[hybrid DFT (HSE06)] rutile VO2, +2.4% uniaxial strain parallel to [110]: magnetic moment = 0.33 μ_B/atom
[MACE-MPA-0 (machine-learned potential)] SnGaYSi in P4/mmm, +1% equibiaxial strain in (110): energy difference ΔE with respect to the unstrained lattice = 1.409 meV per atom, half-trace of the in-plane stress tensor (compression negative) = 1.050 GPa
[HISS] epsilon-SnAg3 in Pmmn, -1% equibiaxial strain in (100): electronic density of states near the Fermi level (within about 0.2 eV) = 0.199 states/eV per atom
[DFT (r2SCAN)] PtFeRuV in Pmmm (remark: doubtful): magnetic moment = 0.63 μ_B/atom
[PET-OMAD-S (machine-learned potential)] GaIn2Mg3Ca3 in P-62m: arithmetic mean of the Voigt and Reuss shear moduli = 17.99 GPa, Hill Young's modulus EH = 46.20 GPa, elastic constant C11 = 65.08 GPa, elastic constant C12 = 16.82 GPa, elastic constant C13 = 33.07 GPa, elastic constant C33 = 35.02 GPa
[DFT (r2SCAN)] α-Zn3P2: calculated Eg = 0.70 eV [expt.: band gap 1.5 eV]
[PET-OMat-S (machine-learned potential)] Al5Co2Hf in I4/mmm: V/N = 14.4 Å³ per atom
[DFT-PBEsol] spinel Ga2ZnO4: hole effective mass mh* harmonically averaged over directions = 1.627 m_0
[SOGGA] Pt3V in Pmmn: electronic density of states near the Fermi level (within about 0.2 eV) = 0.879 states/eV per atom
[DFT-PBEsol] Ni3Ca2 in P-3m1, cell parameters taken from Sr2Ni3: average nearest-neighbour interatomic distance = 2.464 Å, mean distance between the Ca site and its first-shell neighbors = 2.611 Å
[DFT-PBEsol] PtMn5 in C2/m (remark: doubtful): mean distance between the Mn site and its first-shell neighbors = 2.670 Å
[MACE-MPA-0 (machine-learned potential)] W5Ta2Ti in Pm: lowest zone-centre optic mode frequency (negative when imaginary) = 129.0 cm^-1